compound & space group & system & method & remark & result \\
\hline
ordered Hf$_{0.875}$Zr$_{0.125}$N & P$\bar{1}$, No. 2 & - & PBEsol & - & density of states within about 0.4 eV of the Fermi energy 0.308 states/eV per atom \\
Nb2RhAu2 & Immm & neutral Nb-on-Au antisite, 35-atom cell & PBEsol & - & density of states within about 0.4 eV of the Fermi energy 0.722 states/eV per atom \\
ordered Mg$_{2.5}$Zn$_{6.5}$Pt$_{10}$Sn & P1, No. 1 & well-separated dopants & r2SCAN+D3(BJ)-ATM & - & density of states within about 0.4 eV of the Fermi energy 0.213 states/eV per atom \\
Y$_{3}$Rh$_{2}$AgIn$_{3}$ & P$\bar{6}$2m, No. 189 & - & MN15-L & - & density of states within about 0.4 eV of the Fermi energy 0.582 states/eV per atom \\
Fe$_{2}$Pd$_{8}$Al & C2/m, No. 12 & - & HSE06 & - & density of states within about 0.4 eV of the Fermi energy 0.358 states/eV per atom; spin polarization ratio near the Fermi energy -38.08 %; max. atomic spin moment m$_{s}$ 3.715 Bohr magnetons \\
Y$_{8}$As$_{4}$PSe$_{3}$ & R$\bar{3}$m, No. 166 & - & r2SCAN+SOC & - & density of states within about 0.4 eV of the Fermi energy 0.285 states/eV per atom \\
ordered Hf$_{0.5}$Ti$_{0.5}$Ir$_{2}$Zn & P4/mmm, No. 123 & - & r2SCAN+SOC & doubtful & density of states within about 0.4 eV of the Fermi energy 0.191 states/eV per atom \\
CaAuAl & Pnma, No. 62 & neutral antisite Au on the Ca sublattice ($\mathrm{Au_{Ca}}$), 24 atoms/cell & PBEsol & - & density of states within about 0.4 eV of the Fermi energy 0.431 states/eV per atom \\
In$_{3}$N$_{2}$P & P3m1, No. 156 & In-site Cd ($\mathrm{Cd_{In}}$) (site 3 of 6), 1 in every 18 substituted & optPBE-vdW & - & density of states within about 0.4 eV of the Fermi energy 0.104 states/eV per atom \\
L12 TiCo$_{3}$ & - & Co-site Re ($\mathrm{Re_{Co}}$), 8.33% Re doping & r2SCAN+SOC & doubtful & density of states within about 0.4 eV of the Fermi energy 0.911 states/eV per atom; total spin moment m$_{s}$ of the cell 10.91 Bohr magnetons; max. atomic spin moment m$_{s}$ 1.521 Bohr magnetons; largest single-atom μ$_{orb}$ (magnitude) 0.059 Bohr magnetons \\
Sc7TaPt2Pd4Zn2 & R3m & far pair & r2SCAN & - & density of states within about 0.4 eV of the Fermi energy 0.677 states/eV per atom \\
Ti3NbMo5 & Imm2 & - & PBEsol & - & density of states within about 0.4 eV of the Fermi energy 1.039 states/eV per atom; mixing energy relative to Nb$_{4}$Mo$_{5}$ and Ti$_{4}$Mo$_{5}$ in the I4/mmm structure 1.471 meV atom⁻¹ \\
Nb12Ga6BC5 & P-31m & - & revTPSS & - & density of states within about 0.4 eV of the Fermi energy 0.395 states/eV per atom \\
AuAg2 & Fddd & Ga substituting for Au, 1 in 8 & r2SCAN & - & density of states within about 0.4 eV of the Fermi energy 0.264 states/eV per atom \\
V$_{5}$Ga$_{2}$Si & Fmmm, No. 69 & neutral antisite Si on the Ga sublattice ($\mathrm{Si_{Ga}}$), 32 atoms/cell & r2SCAN & - & density of states within about 0.4 eV of the Fermi energy 0.536 states/eV per atom \\
ordered HfTa$_{0.5}$Nb$_{0.5}$C$_{2}$ & I4/mmm, No. 139 & C-site Si ($\mathrm{Si_{C}}$) (next to 4 Hf, 1 Nb and 1 Ta), 1 in every 16 substituted & PBEsol & - & density of states within about 0.4 eV of the Fermi energy 0.295 states/eV per atom \\
Ag$_{8}$PdZnAl$_{2}$ & P4mm, No. 99 & intermediate pair & SCAN+rVV10 & - & density of states within about 0.4 eV of the Fermi energy 0.285 states/eV per atom \\
Mn$_{2}$CoAl$_{2}$B$_{2}$ & Cmmm, No. 65 & - & HSE06 & - & density of states within about 0.4 eV of the Fermi energy 0.211 states/eV per atom; spin polarization ratio near the Fermi energy 14.15 %; max. atomic spin moment m$_{s}$ 0.913 Bohr magnetons \\
Ca8PtIn2 & P-1 & Sn substituting for In, 1 in 6 & HSEsol & - & density of states within about 0.4 eV of the Fermi energy 0.539 states/eV per atom \\
Zr$_{3}$Fe$_{2}$Rh & P4/mmm, No. 123 & - & PBEsol & - & density of states within about 0.4 eV of the Fermi energy 0.697 states/eV per atom; spin polarization ratio near the Fermi energy 27.28 %; max. atomic spin moment m$_{s}$ 0.717 Bohr magnetons \\
La2O & P4/mmm & - & PBEsol & - & density of states within about 0.4 eV of the Fermi energy 0.889 states/eV per atom \\
La2Fe2GeSi & P4mm & - & vdW-DF-C09 & - & density of states within about 0.4 eV of the Fermi energy 0.917 states/eV per atom \\
Zr$_{5}$Si$_{3}$N & P6$_{3}$/mcm, No. 193 & Zr-site Hf ($\mathrm{Hf_{Zr}}$) (8-fold site), 1 in every 20 substituted & HSE06 & - & density of states within about 0.4 eV of the Fermi energy 0.325 states/eV per atom \\
ZrCuGa & P$\bar{6}$m2, No. 187 & - & BEEF-vdW & - & density of states within about 0.4 eV of the Fermi energy 0.634 states/eV per atom \\